{"compound": "InGaCuO4", "space_group": "R3m, #160", "method": "PBE", "remark": "doubtful", "DOS within ~0.4 eV of E_F [states/eV per atom]": 0.260, "near-E_F spin polarization [%]": -65.22}
{"compound": "C15 TaCo2", "space_group": "Fd-3m", "method": "PBE", "DOS within ~0.4 eV of E_F [states/eV per atom]": 1.451, "near-E_F spin polarization [%]": -12.29, "largest single-site spin moment (m_max) [μB]": 0.337}